DFT results

Formula	System	Method	Remark	Result
an O vacancy with added H and OH near the interface of nitrided SiO2 on the polar faces of 4H-SiC	0.9 Å into the amorphous SiO2 from interface 1, the Si face, (0001), of 4H-SiC against nitrided SiO2	hybrid DFT (HSE06)	one site in one model; its rebonding leaves an atom further out short of a bond; the defect moves or rebonds away from this site; this method missed its lab check	A_iso(29Si) of the atom with the highest spin population, q = +1 -587.7 MHz
regular Si–Si bond with 2 extra H near the interface of SiO₂ on Si₀.₅Ge₀.₅(001) strained to the silicon lattice	1.6 Å from interface 1 on the Si₀.₅Ge₀.₅ side	hybrid DFT (HSE06)	one site in one model; the passivant doesn't stay bonded at the defect; the defect moves or rebonds away from this site; its rebonding leaves an atom further out short of a bond; its depth differs with its charge; this method missed its lab check	A_iso(29Si) of the atom with the highest spin population, q = +1 -232.1 MHz
O vacancy complexed with added hydrogen near the interface of a SiO₂ film with its Si(001) substrate	d_int = 0.5 Å (in a-SiO₂, from interface #1)	hybrid DFT (HSE06)	one site in one model; the passivant doesn't stay bonded at the defect; its rebonding leaves an atom further out short of a bond; this method missed its lab check	A_iso(29Si) of the atom with the highest spin population, q = +2 -583.5 MHz
N vacancy plus H close to the interface between Si₃N₄ and a polar face of GaN	1.4 Å inside the a-Si₃N₄ layer, measured from interface 2 with the N-face (0001̄) of GaN	hybrid DFT (HSE06)	one site in one model; the passivant doesn't stay bonded at the defect; this method missed its lab check	A_iso(29Si) of the atom with the highest spin population, q = +1 -559.1 MHz
oxygen vacancy (V_O) close to the interface between amorphous ZrO₂ and amorphous SiO₂	mixed Si/Zr coordination (2 Si, 1 Zr), 1.4 Å inside a-SiO₂ from interface 2	hybrid DFT (HSE06)	one site in one model; this method missed its lab check	A_iso(29Si) of the atom with the highest spin population, q = +1 -624.0 MHz
an N dangling bond (backed by two Si) with O in place of the N near the interface of Si2N2O on Si(001)	0.4 Å into the amorphous Si2N2O from interface 1	hybrid DFT (HSE06)	one site in one model; this method missed its lab check	A_iso(29Si) of the atom with the highest spin population, q = +1 -293.1 MHz